the (11-20) surface of hexagonal (P-3m1) La2O3, with water at a chemical potential of -1.5 eV from a free molecule's energy at 0 K, lowest termination found
functional: r2SCAN+rVV10
remark: not checked against measurements
adsorbed water coverage: 4.8 H2O per nm²

(100) surface of polar orthorhombic (Pmn21) HfO2, Δμ(H2O) of -1.5 eV w.r.t. an isolated water molecule at 0 K, minimum-energy termination located
functional: r2SCAN+rVV10
remark: not checked against measurements
adsorbed water coverage: 5.1 H2O per nm²